Calculated properties

compound & symmetry & theory & computed band-gap energy [eV] \\
\hline
Lu3O4Cl & R-3m & HSE06 & 5.76 \\